Crystal	Symmetry	Theory	Result	measured
FePtAl	No. 194	MACE-MPA-0 (machine-learned potential)	formation energy per atom -0.6 eV/atom	-
Ba2BiSbO6	No. 8	r2SCAN	absorption edge at α = 10 μm⁻¹ 2.064 eV; reflectance (589 nm) 20.12 %; refractive index at 589 nm 2.502; refractive index at 193 nm 2.199; extinction coefficient at 193 nm 0.793	-
alpha-Ga2O3	-	M06-SX	computed energy band gap 5.0 eV	band gap = 5.1 eV (α, corundum)
Pb2Hg2ZnTe5	I-4m2	r2SCAN	m_e* 0.36 m₀	-